Simulation summary

formula, symmetry, system, method, result
LiAg₂In, "Fm3̄m, No. 225", on the lattice of LiAg2Ge, GGA-PBEsol, density of states within about 0.2 eV of the Fermi energy 0.251 states/eV per atom; avg. Fermi velocity v_F 13.25 10⁵ m/s; isotropic shear modulus μ (Hill approximation) 26.37 GPa; E_Hill 73.83 GPa; second-order elastic constant C11 132.0 GPa; second-order elastic constant C12 118.1 GPa
orthorhombic NiSi, "Pnma, No. 62", +4.5% shear strain between [010] and [100], GGA-PBE, density of states within about 0.2 eV of the Fermi energy 0.266 states/eV per atom
ordered NaMg₀.₅Cd₀.₅, "P6₃/mmc, No. 194", +3% uniaxial strain along [1-100], GGA-PBE, "density of states within about 0.2 eV of the Fermi energy 0.489 states/eV per atom; strain energy E_s 2.504 meV atom⁻¹; uniaxial stress (+ tensile, − compressive) 0.768 GPa"
PdMoTe₄, "P2/m, No. 10", on the lattice of PtMoTe4, r²SCAN+rVV10, density of states within about 0.2 eV of the Fermi energy 0.666 states/eV per atom